{"compound": "AgPtSrBa", "space_group": "Amm2", "method": "r²SCAN", "average atomic basin volume of barium from Bader analysis [Å3]": 29.4, "average atomic basin volume of strontium from Bader analysis [Å3]": 21.8, "average atomic basin volume of platinum from Bader analysis [Å3]": 38.0, "average atomic basin volume of silver from Bader analysis [Å3]": 32.6}
{"compound": "AuCoSrP", "space_group": "P4/nmm", "method": "r²SCAN", "density of states at the Fermi level [per eV per atom]": 0.52}
{"compound": "Sn4SbTe2S", "space_group": "P2/m", "method": "r²SCAN+rVV10", "density of states at the Fermi level [per eV per atom]": 0.38}
{"compound": "GaZnPdNi", "space_group": "F-43m", "method": "r²SCAN", "imaginary dielectric function ε_2 (interband only) at 3 eV": 8.1, "imaginary dielectric function ε_2 (interband only) at 5 eV": 7.0}
{"compound": "Sc8Zr", "space_group": "Fmm2", "method": "r²SCAN", "density of states at the Fermi level [per eV per atom]": 0.94}
{"compound": "Co5Mg2GeB2", "space_group": "P4/mbm", "method": "r²SCAN", "mean atoms-in-molecules (AIM) charge on Mg [e]": 1.62, "mean atoms-in-molecules (AIM) charge on Co [e]": -0.40, "mean atoms-in-molecules (AIM) charge on Ge [e]": -0.17, "mean atoms-in-molecules (AIM) charge on B [e]": -0.53}
{"compound": "Ga7CuSr2", "space_group": "P-4m2", "method": "r²SCAN", "density of states at the Fermi level [per eV per atom]": 0.27}
{"compound": "MgIn2Po4", "space_group": "I-42m", "method": "r²SCAN+rVV10 shifted to the HSE06 gap", "index of refraction at 589 nm for light polarized perpendicular to the c-axis": 3.92, "refractive index along the c axis at 589 nm": 4.30}